First-principles data

* amorphous SiO₂ surface at a coverage of 4.1 OH per nm², surface O atom (bonded to Si, and to Xe of the adsorbate; accepting an H bond from O; 0.7 Å below the adsorbate-free surface's top heavy atom) beside reacted XeF2 (split into FXe (on O) and F (on Si)), 0.69 nm⁻² coverage: r²SCAN+rVV10 (remark: one small patch, and a learned potential made the glass; the surface is metastable, as it has a lower form; other products may be lower) length of the O–Si bond 1.64 Å, substrate–adsorbate bond distance d(O–Xe) 2.10 Å, H···acceptor distance of the hydrogen bond accepted from O 1.77 Å
* hydroxylated α-Al₂O₃(0001) surface (15.3 bridging OH nm⁻²), reaction O-H* + O-BCl2* → (O)2BCl* + HCl (later ligand exchange; following O-H* + BCl3 → O-BCl2* + HCl; the grafted B is bonded to one O of the surface), 1.37 nm² supercell: ωB97M-V//r²SCAN+rVV10 (remark: r2SCAN+rVV10 missed its lab check on barriers) forward reaction barrier, Ea,fwd 0.50 eV, energy barrier of the reverse surface reaction, from adsorbed products 0.84 eV, overall energy barrier including desorption (largest rise from any state to a later one) 0.52 eV
* SiBr(CH3)2 adsorbed on W(110): r²SCAN+rVV10//rev-vdW-DF2 (remark: the same calculation in rev-vdW-DF2 missed its lab check; some starts fell apart, so it may be short-lived) formation energy relative to CH₄(g), SiH₄(g), HBr(g) and H₂(g) 0.08 eV
* bare Cu(111), ordered monolayer of the alcohol C12H26O (R-OH → RO* + ½ H2, R = dodecyl), 4.55 molecules per nm², 1 per cell: rev-vdW-DF2 tail gauche bond count 0 per cell, average number of bonds to the surface 3 per molecule, average adsorbate–substrate bond length d(O–Cu) 2.04 Å
* the gas-phase dissociation AsH⁺ → As⁺ + H: ωB97M-V//ωB97X-D3(BJ) (remark: not checked against measurements; an atom's spin-orbit lowering may be too small) fragmentation energy at 0 K 2.96 eV
* F-43m 3C-SiC with Ge impurities filling 3.7% of the C sites (N_Ge = 1.8×10²¹ cm⁻³), periodic dopants in charge state q = 0, undoped lattice parameters from r2SCAN, w/o SOC: r²SCAN (remark: not checked against measurements; the valence band edge is ill-defined) ΔE on doping of the lowest split VBM level -0.303 eV, Bloch spectral weight of the lowest level of the split VBM 61 %, valence band edge shift due to doping (second split component from the bottom) 0.799 eV, Bloch spectral weight of the second level of the split VBM in order of increasing energy 35 %
* a-InGaZnO (In:Ga:Zn = 3:1:1), O atom (of a hydroxyl; neighbours Ga at 2.04 Å (which has 5 O), In at 2.28 Å (5 O), In at 2.34 Å (6 O); H at 0.979 Å; 0.98 Å from the defect) at interstitial H (charge +1; as a hydroxyl; nearest metals Ga at 2.5 Å, Zn at 2.6 Å, In at 2.7 Å, In at 2.9 Å and In at 3.1 Å): r²SCAN (remark: not checked against measurements; a learned potential made the glass; without the cell's charged background, about 0.2 eV higher per unit of positive charge; with the core hole its sign may differ) O 1s binding energy shift in the initial-state approximation, relative to the O mean in the pristine film 1.36 eV, ΔEB(O 1s, initial state) with respect to the same site in the defect-free cell 1.40 eV
* ordered Sc₀.₁₂₅Al₀.₈₇₅N [Cm], point defect Cl_N, ordered alloy structure, 2a position with 4 bonds to Al averaging 1.94 Å in the host, growth conditions minimizing the defect formation energy, μ − μ(element) = -2.82 eV for Cl and -3.05 eV for N: r²SCAN with HSE06 band edges (remark: the host itself is unstable; the chemical potentials are unsure; not converged with the cell's size; not checked against measurements) defect formation energy ΔHD,q (q = +2, EF = EV) -3.52 eV, defect formation energy ΔHD,q (q = 0, EF = EV) 6.13 eV, defect formation energy ΔHD,q (q = -3, EF = EV) 22.82 eV, formation energy with the Fermi level at midgap 1.83 eV
* reaction AlCl₃(OH₂)(g) → AlCl₃(g) + H₂O(g): CCSD(T)//ωB97X-D3(BJ) (remark: not checked against measurements) bond dissociation energy D_0 1.11 eV
* YAG (yttrium aluminum garnet), point defect P_Al, substitutional on Wyckoff letter d (multiplicity 24), surrounded by 4 oxygen atoms averaging 1.77 Å away: DD-RSH-CAM dNN(P–O) at q = +2 1.53 Å, off-centre displacement of the P atom at charge +2 0.00 Å, dNN(P–O) at q = 0 1.57 Å, off-centre displacement of the P atom at charge 0 1.07 Å
* the gas-phase reaction Y(OEt)3 → Y(OH)(OEt)2 + C2H4: transition-state theory on ωB97M(2)//PBE0-D3(BJ) (remark: not checked against measurements) log10 of the high-pressure-limit rate constant in s⁻¹ at 200 °C -17.7, log10 of the high-pressure-limit rate constant in s⁻¹ at 300 °C -12.3, log10 of the high-pressure-limit rate constant in s⁻¹ at 400 °C -8.4
* tetragonal (P42/nmc) HfO₂ doped with 6.25 at.% Ce (cation basis), epitaxial constraint: polar phase (001), biaxial strain 0%, orientation of lowest energy for this phase, 1 SQS, Hf₃₀Ce₂O₆₄: r²SCAN (remark: not checked against measurements; the tetragonal cell is distorted, and is tetragonal only on average) ε∞ (mean) 4.80
* Al–ligand bond cleavage on Al-terminated γ-TiAl(110) (Al(CH₃CH(CH₂)CH₃)2Br* → Al(CH₃CH(CH₂)CH₃)Br* + CH₃CH(CH₂)CH₃*): RPBE//rev-vdW-DF2 energy barrier for the surface reaction from the adsorbed initial state 0.04 eV, ETS relative to the gas-phase reactant -0.07 eV
* gaseous Mo(MeCp)(NO)⁻, quartet, anion of: (methylcyclopentadienyl)(nitrosyl)molybdenum: B2GP-PLYP-D3(BJ)//ωB97X-D3(BJ) (remark: the doublet is spin-contaminated, so the true gap may differ much; spin-contaminated) electronic energy of the doublet relative to the quartet 0.27 eV
* a-InGaZnO (In:Ga:Zn = 4:1:1), In atom (neighbours O at 2.07, 2.12, 2.21, 2.21, 2.25 and 2.37 Å; nearest metal Ga at 3.08 Å; 3.73 Å from the defect) at an O vacancy holding one H (charge 0; as H on metal; the missing O was bonded to 2 In, 1 Ga and 1 Zn; nearest metals Zn at 2.0 Å, In at 2.3 Å, In at 2.3 Å, Ga at 2.3 Å and Ga at 3.3 Å): LAK on r²SCAN geometries (remark: not checked against measurements; a learned potential made the glass; it may ionize in a larger cell; the isotropic part lacks core polarization; this form is never the stable one in HSE06) A_iso(¹¹⁵In) 63.8 MHz, principal value of A(¹¹⁵In) with the smallest magnitude 63.2 MHz, ¹¹⁵In hyperfine coupling tensor principal component (intermediate in magnitude) 63.8 MHz, strongest principal hyperfine coupling to the indium-115 nucleus 64.5 MHz
* InGaZnO₄ quenched into the amorphous state at 270 K ps⁻¹, O atom (bonded to 1 In, 2 Ga and 1 Zn; 2.65 Å from the defect) at interstitial H (charge -1; as H on metal; nearest metals Zn at 1.7 Å, Zn at 1.7 Å, Zn at 2.4 Å, Zn at 2.5 Å and Zn at 3.0 Å): HSE06 on r²SCAN geometries (remark: such values missed their lab check; a learned potential made the glass; usually not the lowest form at this charge) C_Q (e²qQ/h) of ¹⁷O -2.43 MHz